1. α-cristobalite SiO2(101) with OSiMe3 and OH coverages of 2.4 and 2.4 nm⁻², C atom (bonded to 3 H and C; one of 3 alike) of intact adsorbed AlEt3, surface concentration Γ = 0.61 nm⁻²: PBEsol ΔSCF on r²SCAN+rVV10 geometries (remark: not checked against measurements; one of several forms of this termination) carbon 1s core-electron binding energy shift (ΔCEBE) relative to the C site bonded to 3 H and one C in gaseous Al(C2H5)3 -1.45 eV